Simulation summary

compound, system, method, remark, result
"amorphous mixed oxide of indium, gallium and zinc in the atomic proportions 1:1:2", "Zn atom (bonded to 4 O; to 5 O without the defect; 3.35 Å from the defect) at an O vacancy with one H 2.1 Å away (charge -1; as H on metal; the missing O was bonded to 2 Ga and 1 Zn; the metals nearest to the vacant site are Ga at 1.4 Å, Ga at 1.4 Å, Zn at 2.1 Å, In at 3.1 Å and Zn at 3.1 Å)", LAK on r²SCAN geometries, "such values missed their lab check; a learned potential made the glass; metals trap two of the electrons, and in HSE06 such forms are almost never as stable as charge +1", ⁶⁷Zn quadrupole coupling constant (C_Q) -18.9 MHz
"amorphous mixed oxide of indium, gallium and zinc in the atomic proportions 1:4:1", "Zn atom (neighbours O at 1.91, 2.18, 2.34 and 2.38 Å; H at 1.72 Å; nearest metal Ga at 2.97 Å; 1.72 Å from the defect) at an O vacancy holding one H (charge -1; as H on metal; the missing O was bonded to 1 In, 1 Ga and 1 Zn; nearest metals Zn at 2.2 Å, Ga at 2.2 Å, In at 2.5 Å, Ga at 2.8 Å and Zn at 3.1 Å)", HSE06 on r²SCAN geometries, "such values missed their lab check; a learned potential made the glass; it may ionize in a larger cell; metals trap two of the electrons, and in HSE06 such forms are almost never as stable as charge +1", ⁶⁷Zn quadrupole coupling constant (C_Q) -36.7 MHz; quadrupolar asymmetry 0.82
Ga-Zn-O in the amorphous phase (Ga:Zn at. ratio 1:2), "Zn atom (bonded to 4 O; 3.12 Å from the defect) at interstitial H (charge +1; as a hydroxyl; nearest metals Zn at 2.3 Å, Zn at 2.5 Å, Ga at 2.6 Å, Zn at 2.8 Å and Ga at 2.9 Å)", LAK on r²SCAN geometries, such values missed their lab check; a learned potential made the glass; includes a lasting rearrangement of the glass, ⁶⁷Zn quadrupole coupling constant (C_Q) 25.9 MHz
amorphous In-Zn oxide (In:Zn = 1:2), "Zn atom (bonded to 4 O; 3.18 Å from the defect) at interstitial H (charge -1; as H on metal; nearest metals Zn at 1.6 Å, In at 1.8 Å, Zn at 2.4 Å, Zn at 2.9 Å and Zn at 3.1 Å)", r2SCAN, such values missed their lab check; a learned potential made the glass; usually not the lowest form at this charge, ⁶⁷Zn quadrupole coupling constant (C_Q) 23.7 MHz; quadrupolar asymmetry 0.52
InGaZnO4 quenched into the amorphous state at 270 K ps⁻¹, "Zn atom (bonded to 4 O; 3.72 Å from the defect) at an O vacancy with one H 4.0 Å away (charge -1; as H on metal; the missing O was bonded to 2 In and 1 Ga; the metals nearest to the vacant site are Zn at 1.7 Å, In at 2.0 Å, In at 2.5 Å, Zn at 3.0 Å and Ga at 3.5 Å)", HSE06 on r²SCAN geometries, "such values missed their lab check; a learned potential made the glass; it may ionize in a larger cell; metals trap two of the electrons, and in HSE06 such forms are almost never as stable as charge +1", ⁶⁷Zn quadrupole coupling constant (C_Q) -20.0 MHz
Ga-Zn-O in the amorphous phase (Ga:Zn at. ratio 1:1), "Zn atom (with a share of the trapped electrons; neighbours O at 1.95, 2.07 and 2.10 Å; nearest metal Ga at 2.43 Å; 1.54 Å from the defect) at an O vacancy (charge 0; the missing O was bonded to 1 Ga and 2 Zn; nearest metals Ga at 1.4 Å, Zn at 1.5 Å, Zn at 1.8 Å, Ga at 3.3 Å and Ga at 3.4 Å)", HSE06 on r²SCAN geometries, such values missed their lab check; a learned potential made the glass, ⁶⁷Zn quadrupole coupling constant (C_Q) -25.7 MHz; quadrupolar asymmetry 0.53
"amorphous mixed oxide of indium, gallium and zinc in the atomic proportions 2:1:3", "Zn atom (bonded to 4 O at 1.88 to 2.03 Å), defect-free, quenched sample 5", r²SCAN with semicore states, such values missed their lab check; a learned potential made the glass, ⁶⁷Zn quadrupole coupling constant (C_Q) 33.0 MHz
In-Zn-O in the amorphous phase (In:Zn at. ratio 1:5), "Zn atom (bonded to 4 O at 1.97 to 2.00 Å), defect-free, quenched sample 6", LAK on r²SCAN geometries, such values missed their lab check; a learned potential made the glass, ⁶⁷Zn quadrupole coupling constant (C_Q) 8.5 MHz
"amorphous mixed oxide of indium, gallium and zinc in the atomic proportions 1:3:6", "Zn atom (bonded to 3 O; to 4 O without the defect; 1.81 Å from the defect) at an O vacancy with one H 2.9 Å away (charge -1; as H on metal; the missing O was bonded to 1 Ga and 2 Zn; the metals nearest to the vacant site are Ga at 1.5 Å, Zn at 1.7 Å, Zn at 1.8 Å, Zn at 2.7 Å and Ga at 3.3 Å)", LAK on r²SCAN geometries, "such values missed their lab check; a learned potential made the glass; metals trap two of the electrons, and in HSE06 such forms are almost never as stable as charge +1", ⁶⁷Zn quadrupole coupling constant (C_Q) -33.9 MHz
Ga-Zn-O in the amorphous phase (Ga:Zn at. ratio 1:5), "Zn atom (bonded to 4 O; 3.47 Å from the defect) at an O vacancy holding two H (charge 0; as two H on metals; the missing O was bonded to 1 Ga and 3 Zn; nearest metals Ga at 1.6 Å, Zn at 2.1 Å, Zn at 2.2 Å, Zn at 3.0 Å and Zn at 3.5 Å)", LAK on r²SCAN geometries, "such values missed their lab check; a learned potential made the glass; includes a lasting rearrangement of the glass; the sign means little, as η is near 1", ⁶⁷Zn quadrupole coupling constant (C_Q) 9.5 MHz
amorphous In-Zn oxide (In:Zn = 2:1), "Zn atom (bonded to 4 O; to 5 O without the defect; 3.87 Å from the defect) at an O vacancy (charge +2; the missing O was bonded to 1 In and 3 Zn; nearest metals Zn at 1.9 Å, Zn at 2.3 Å, Zn at 2.4 Å, In at 2.5 Å and In at 3.3 Å)", r2SCAN, such values missed their lab check; a learned potential made the glass, ⁶⁷Zn quadrupole coupling constant (C_Q) -23.3 MHz; quadrupolar asymmetry 0.34
"amorphous mixed oxide of indium, gallium and zinc in the atomic proportions 1:1:4", "Zn atom (bonded to 4 O; 3.00 Å from the defect) at an O vacancy (charge 0; the missing O was bonded to 3 Zn; nearest metals Zn at 1.6 Å, Zn at 1.7 Å, Zn at 2.1 Å, Zn at 3.0 Å and Zn at 3.0 Å)", HSE06 on r²SCAN geometries, such values missed their lab check; a learned potential made the glass, ⁶⁷Zn quadrupole coupling constant (C_Q) 17.8 MHz
Ga-Zn-O in the amorphous phase (Ga:Zn at. ratio 5:1), "Zn atom (bonded to 5 O; 2.77 Å from the defect) at an O vacancy (charge +2; the missing O was bonded to 2 Ga and 2 Zn; nearest metals Ga at 2.2 Å, Ga at 2.4 Å, Zn at 2.5 Å, Zn at 2.8 Å and Ga at 3.4 Å)", r2SCAN, such values missed their lab check; a learned potential made the glass, ⁶⁷Zn quadrupole coupling constant (C_Q) -9.9 MHz; quadrupolar asymmetry 0.78
amorphous In-Zn oxide (In:Zn = 1:3), "Zn atom (bonded to 4 O; 3.82 Å from the defect) at an O vacancy (charge +2; the missing O was bonded to 1 In and 3 Zn; nearest metals Zn at 2.3 Å, Zn at 2.3 Å, Zn at 2.5 Å, In at 2.5 Å and Zn at 3.1 Å)", HSE06 on r²SCAN geometries, such values missed their lab check; a learned potential made the glass; includes a lasting rearrangement of the glass, ⁶⁷Zn quadrupole coupling constant (C_Q) 23.9 MHz
In-Zn-O in the amorphous phase (In:Zn at. ratio 1:1), "Zn atom (bonded to 4 O at 1.87 to 2.11 Å), defect-free, quenched sample 7", LAK on r²SCAN geometries, such values missed their lab check; a learned potential made the glass, ⁶⁷Zn quadrupole coupling constant (C_Q) 36.7 MHz
"amorphous mixed oxide of indium, gallium and zinc in the atomic proportions 2:1:1", "Zn atom (with a share of the trapped electrons; neighbours O at 1.94, 1.95 and 2.20 Å; nearest metal In at 2.61 Å; 4.12 Å from the defect) at interstitial H (charge -1; as a hydroxyl; nearest metals Ga at 2.4 Å, In at 2.5 Å, Ga at 2.7 Å, Zn at 2.7 Å and In at 2.7 Å)", LAK on r²SCAN geometries, "such values missed their lab check; a learned potential made the glass; metals trap two of the electrons, and in HSE06 such forms are almost never as stable as charge +1; includes a lasting rearrangement of the glass; the sign means little, as η is near 1", ⁶⁷Zn quadrupole coupling constant (C_Q) 24.2 MHz; quadrupolar asymmetry 0.89
In-Zn-O in the amorphous phase (In:Zn at. ratio 5:1), "Zn atom (bonded to 4 O; to 5 O without the defect; 2.84 Å from the defect) at interstitial H (charge +1; as a hydroxyl; nearest metals In at 2.6 Å, In at 2.6 Å, In at 2.6 Å, In at 2.8 Å and Zn at 2.8 Å)", HSE06 on r²SCAN geometries, such values missed their lab check; a learned potential made the glass; includes a lasting rearrangement of the glass, ⁶⁷Zn quadrupole coupling constant (C_Q) -23.0 MHz
"amorphous mixed oxide of indium, gallium and zinc in the atomic proportions 2:3:1", "Zn atom (bonded to 6 O; to 5 O without the defect; 2.23 Å from the defect) at an O vacancy (charge +2; the missing O was bonded to 1 In, 2 Ga and 1 Zn; nearest metals In at 2.0 Å, Ga at 2.0 Å, Zn at 2.2 Å, Ga at 2.4 Å and Ga at 3.4 Å)", LAK on r²SCAN geometries, "such values missed their lab check; a learned potential made the glass; includes a lasting rearrangement of the glass; the sign means little, as η is near 1", ⁶⁷Zn quadrupole coupling constant (C_Q) 11.7 MHz
Ga-Zn-O in the amorphous phase (Ga:Zn at. ratio 2:1), "Zn atom (bonded to 4 O; 3.89 Å from the defect) at an O vacancy (charge 0; the missing O was bonded to 2 Ga and 2 Zn; nearest metals Zn at 1.6 Å, Zn at 1.6 Å, Ga at 1.9 Å, Ga at 2.5 Å and Ga at 3.5 Å)", r2SCAN, such values missed their lab check; a learned potential made the glass, ⁶⁷Zn quadrupole coupling constant (C_Q) 18.7 MHz; quadrupolar asymmetry 0.23
"amorphous mixed oxide of indium, gallium and zinc in the atomic proportions 4:1:1", "Zn atom (bonded to 5 O; 3.53 Å from the defect) at interstitial H (charge -1; as a hydroxyl; nearest metals Ga at 2.5 Å, Ga at 2.5 Å, In at 2.6 Å, In at 2.7 Å and In at 2.8 Å)", LAK on r²SCAN geometries, "such values missed their lab check; a learned potential made the glass; the structure isn't a minimum in HSE06; metals trap two of the electrons, and in HSE06 such forms are almost never as stable as charge +1", ⁶⁷Zn quadrupole coupling constant (C_Q) 22.5 MHz
"amorphous mixed oxide of indium, gallium and zinc in the atomic proportions 10:1:1", "Zn atom (bonded to 4 O; 3.88 Å from the defect) at an O vacancy holding two H (charge 0; as two H on metals; the missing O was bonded to 3 In and 1 Ga; nearest metals Ga at 1.8 Å, In at 2.3 Å, In at 2.4 Å, In at 2.5 Å and In at 3.6 Å)", HSE06 on r²SCAN geometries, such values missed their lab check; a learned potential made the glass; includes a lasting rearrangement of the glass, ⁶⁷Zn quadrupole coupling constant (C_Q) -27.2 MHz
"amorphous mixed oxide of indium, gallium and zinc in the atomic proportions 3:2:1", "Zn atom (bonded to 4 O; 3.82 Å from the defect) at an O vacancy (charge 0; the missing O was bonded to 1 In, 1 Ga and 1 Zn; nearest metals Zn at 1.5 Å, Ga at 1.7 Å, In at 2.5 Å, In at 3.1 Å and Ga at 3.4 Å)", r2SCAN, such values missed their lab check; a learned potential made the glass, ⁶⁷Zn quadrupole coupling constant (C_Q) -22.9 MHz; quadrupolar asymmetry 0.51
"amorphous mixed oxide of indium, gallium and zinc in the atomic proportions 2:1:2", "Zn atom (bonded to 5 O; 3.19 Å from the defect) at interstitial H (charge -1; as a hydroxyl; nearest metals Zn at 2.5 Å, In at 2.8 Å, In at 3.0 Å, In at 3.1 Å and Zn at 3.2 Å)", r2SCAN, "such values missed their lab check; a learned potential made the glass; metals trap two of the electrons, and in HSE06 such forms are almost never as stable as charge +1", ⁶⁷Zn quadrupole coupling constant (C_Q) 21.9 MHz; quadrupolar asymmetry 0.09
"amorphous mixed oxide of indium, gallium and zinc in the atomic proportions 1:3:2", "Zn atom (bonded to 5 O; 3.94 Å from the defect) at an O vacancy holding one H (charge -1; as H on metal; the missing O was bonded to 2 Ga and 1 Zn; nearest metals Ga at 1.6 Å, Zn at 1.7 Å, Ga at 1.9 Å, Ga at 2.9 Å and Zn at 3.4 Å)", HSE06 on r²SCAN geometries, "such values missed their lab check; a learned potential made the glass; it may ionize in a larger cell; metals trap two of the electrons, and in HSE06 such forms are almost never as stable as charge +1", ⁶⁷Zn quadrupole coupling constant (C_Q) -14.0 MHz